First-principles data

## InGaZnO4 (R3m) with Al on 25% of the Zn sites (3.1×10²¹ cm⁻³), crystal with Ga and Zn in separate layers, periodic array of neutral dopants, at the undoped r2SCAN lattice, no spin-orbit coupling
TASK on r2SCAN geometries results
remark: not checked against measurements
EF − E_CBM of the pure host at equal electron concentration with a homogeneous compensating background charge: 1.933 eV

## indium zinc oxide (amorphous, 1 In per 3 Zn), O atom (neighbours In at 2.04 Å (which has 4 O), Zn at 2.13 Å (5 O), Zn at 2.14 Å (5 O), Zn at 2.15 Å (4 O); 2.78 Å from the defect) at an O vacancy holding one H (charge +1; as H on metal; the missing O was bonded to 1 In and 3 Zn; nearest metals In at 1.9 Å, Zn at 2.0 Å, Zn at 2.0 Å, Zn at 2.3 Å and Zn at 3.4 Å)
r2SCAN ΔSCF results
remark: not checked against measurements; a learned potential made the glass; includes a lasting rearrangement of the glass; without the cell's charged background, about 0.2 eV higher per unit of positive charge
O 1s core-level binding energy shift relative to the O average in the defect-free film: 0.14 eV

## reaction Mo(CH2CHCH2)Cp(CO)2* → MoCp(CO)2* + CH2CHCH2* on Mo(110) precovered with 1.7 CH2CHCH2 per nm², periodic surface cell of 1.75 square nanometres
harmonic transition-state theory on rev-vdW-DF2 results
remark: this method missed its lab check on clean surfaces' barriers; an adsorbed state may be short-lived; may be too fast, as any rise to the separated fragments isn't counted
log10 of the rate constant of the forward reaction in s⁻¹ at 200 °C: 11.3
log10 of the rate constant of the forward reaction in s⁻¹ at 300 °C: 11.7
log10 of the rate constant of the forward reaction in s⁻¹ at 400 °C: 12.1

## In-Ga-Zn oxide (amorphous, 2:2:1 metal atomic ratio), In atom (bonded to 5 O at 2.05 to 2.31 Å), melt-quench model no. 5, without defects
r2SCAN with semicore states results
remark: such values missed their lab check, which had only other elements; a learned potential made the glass
QCC C_Q for In-115: -360 MHz

## thermal-mode ALD Ru on Ru(0001) (precursor: Ru(tmm)(CO)₃, tmm = trimethylenemethane, co-reactant: N₂H₄), doses: 10 Pa for 2 s then 100 Pa for 10 s, with 5 s purges, tmm: trimethylenemethane
a mean-field microkinetic model on r2SCAN+rVV10//rev-vdW-DF2 (worse than guessing on published processes) results
remark: this model missed its lab check; the model has no sink for the precursor's carbon, so any that stays limits growth; no growth of Ru, with solid C favoured; that may be false, as this functional puts deposition too far uphill
net Ru GPC at 200 °C: 0.00 atoms/nm²
net Ru GPC at 300 °C: 0.027 atoms/nm²

## non-crystalline InGaZnO₄, O atom (bonded to 1 In, 1 Ga and 2 Zn at 1.85 to 2.17 Å), melt-quench model no. 2, without defects
r2SCAN with semicore states results
remark: such values missed their lab check; a learned potential made the glass
¹⁷O quadrupolar coupling constant C_Q: -1.96 MHz

## amorphous MoO3 with 4.1 OH per nm² (a model of molybdenum's native oxide), (dimethylamino)trimethylsilane adsorbed, 1.46 nm² cell
r2SCAN+rVV10 results
remark: a lower, reacted state exists; an electron probably moves on adsorption; one patch of a glass that a learned potential made; the adsorbed molecule is an ion
μ_cell(after adsorption) − μ_cell(before adsorption), positive for the positive end outward: 0.77 e Å
adsorption-energy ZPE correction: 0.03 eV
adsorption entropy from harmonic vibrational frequencies at 250 °C and 1 bar: -182 J/(mol K)

## reaction AlH₂(AsH₃)(g) + e⁻ → AlH₂(g) + AsH₃⁺(g) + 2e⁻
ωB97M-V//ωB97X-D3(BJ) results
remark: not checked against measurements
thermodynamic threshold (T = 0 K): 10.09 eV

## cubic CoSi₂ (space group No. 225), suspended (111)-oriented film, 1.74 nm in thickness,, 17 atomic planes, both surfaces truncated at the Si plane 1.53 Å above the next Si plane, current in the [101̄] direction at 300 K
DFT-r2SCAN results
remark: not checked against measurements
ballistic electrical conductance per unit width with a rigid -0.2 eV shift of the Fermi level: 17.8 G₀/nm
ballistic electrical conductance per unit width with a rigid -0.1 eV shift of the Fermi level: 16.2 G₀/nm
ballistic electrical conductance per unit width with a rigid +0.1 eV shift of the Fermi level: 15.5 G₀/nm
ballistic electrical conductance per unit width with a rigid +0.2 eV shift of the Fermi level: 14.9 G₀/nm

## amorphous In2O3, In atom (bonded to 6 O; 3.75 Å from the defect) at interstitial H (charge +1; as a hydroxyl; nearest metals In at 2.6 Å, In at 2.6 Å, In at 2.7 Å, In at 3.1 Å and In at 3.3 Å)
DFT-r2SCAN results
remark: not checked against measurements; a learned potential made the glass; without the cell's charged background, about 0.2 eV higher per unit of positive charge; with the core hole its sign may differ
In 1s binding energy shift in the initial-state approximation, relative to the In mean in the pristine film: 0.05 eV
In 1s BE shift (initial state only, same atom, defective minus pristine): 0.04 eV

## PtSi (space group Pnma), (010) surface, axes: 5.7 × 3.6 × 6.0 Å
optB88-vdW//rev-vdW-DF2 results
remark: not checked against measurements
work function φ: 5.13 eV
observed: PtSi (Pnma): work function = 5.4 eV (approximate mid-value of reported values)

## scandium-doped wurtzite GaN (33.3% of cation sites) with dopants only in alternate basal planes, Ga₃₂Sc₁₆N₄₈ supercell, cell shape and volume relaxed to zero stress
DFT-r2SCAN results
remark: not checked against measurements
electromechanical coupling coefficient k_t²: 5.0 %

## gas-phase dissociation SnH2Et2 → SnH2Et + C2H5
r2SCAN-D4//ωB97X-D3(BJ) results
remark: not checked against measurements
D_0: 2.43 eV

## RP-structured Sr₅Ti₄O₁₃, stress-free, space group Ccce
r2SCAN+rVV10 results
remark: not checked against measurements
average Sr bond length: 2.712 Å
minimum Sr bond distance d_min: 2.474 Å
CN_eff(Sr): 10.6
maximum strontium offset with respect to its site in the ideal structure: 0.02 Å
average Ti bond length: 1.951 Å
minimum Ti bond distance d_min: 1.945 Å

## clean Si(100)-p(2×2) (buckled dimers) + 0.8 HF/nm², recoil ejection of SiF from the surface, whole SiF group kicked along the outward surface normal, 3 Si–Si bonds to the surface, group's Si atom 1.49 Å below the topmost atom, 1.18 nm² cell, 0 K
r2SCAN molecular dynamics results
remark: this method missed its lab check on differences between elements' cohesive energies; the threshold for a recoil of one of its atoms alone could be quite different
recoil ejection threshold: 8.10 eV
ratio of the threshold recoil energy Tth to the fixed-atom removal energy E_rem: 1.31

## SiGe (F-43m) with a substitutional indium concentration of 1.5×10²¹ cm⁻³ (6.25% of the silicon sublattice), periodically doped ordered alloy, neutral impurities, r2SCAN cell parameters from before doping, excluding SOC
HSE06 on r2SCAN geometries results
remark: not checked against measurements
EV − EF: 0.397 eV
conduction band minimum relative to the Fermi level: 1.295 eV